Computed values

[mTASK] K₂YBiS₄ (P2/m), +2.25% uniaxial strain along [100]: calculated direct gap E_g,dir = 3.657 eV
[hybrid DFT (HSE06)] Na₂CdCl₄ (Cmmm): calculated E_g = 5.35 eV
[mBEEF] NaCuC2 (P4/mmm), +1% uniaxial strain along [100], other dimensions held: calculated E_g = 1.41 eV
[rSCAN] Cs₃FBr₂ (P3̄m1): calculated E_g = 4.90 eV
[DFT (PBEsol)] Rb3AuO (Pm-3m), on the lattice of K3AuO: calculated E_g = 0.00 eV
[PET-MAD-S 1.6 (machine-learned potential)] Zn6SeS5 (P31m): Tr(κ_L)/3 at 300 K = 22.87 W/(m·K), phonon thermal conductivity κ_ph in the plane normal to c at 300 K = 22.89 W/(m·K), c-axis lattice thermal conductivity at 300 K = 22.84 W/(m·K), average lattice thermal conductivity of the isotopically pure crystal at 300 K = 24.45 W/(m·K)
[hybrid DFT (HSE06)] LiAg₃TiSe₃S (R3m) (remark: doubtful: it includes the strain energy of another functional's geometry): mixing enthalpy with respect to P4̄3m LiAg₃TiSe₄ and P4̄3m LiAg₃TiS₄ = -0.452 meV atom⁻¹
[OFR2] WGeSi (C2/m): near-Fermi-level density of states (DOS, window half-width ≈ 0.2 eV) = 0.136 states/eV per atom
[DD-r2SCANH] LiTiRhPb (F4̄3m), on the lattice of LiZrRhPb: calculated direct gap E_g,dir = 1.608 eV
[hybrid DFT (HSE06)] ScCdNi₄ (F4̄3m): formation energy from the elements = -0.29 eV per atom
[DFT (PBEsol)] Co₂HfGe₂ (I4/mmm): near-Fermi-level density of states (DOS, window half-width ≈ 0.2 eV) = 0.613 states/eV per atom, G_VRH = 81.03 GPa, Hill-averaged Young's modulus = 211.9 GPa, C11 = 259.4 GPa, C12 = 139.1 GPa, C13 = 139.0 GPa
[DFT (r2SCAN)] Be₂Zn₃S₄Se (I4̄m2), +1.2% shear strain between [100] and [001]: elastic strain energy = 0.465 meV atom⁻¹, shearing stress = 0.689 GPa
[DFT (PBEsol)] MgW4AlC2 (P-6m2): bulk elastic modulus = 193 GPa
[SevenNet-0 (machine-learned potential)] Sc₂HfTe₄ (Cmmm), +2% biaxial strain in the (001) plane: volume = 28.8 Å3/atom
[hybrid DFT (HSE06)] Hf₂TiAl (Fm3̄m) (remark: doubtful): minimum optical phonon frequency ω_min at the Γ point (imaginary modes negative) = 120.6 cm^-1
[TPSS] CrB-type ScSi, -3% uniaxial strain along [010]: near-Fermi-level density of states (DOS, window half-width ≈ 0.2 eV) = 0.519 states/eV per atom, Fermi velocity averaged over the Fermi surface = 4.333 10⁵ m/s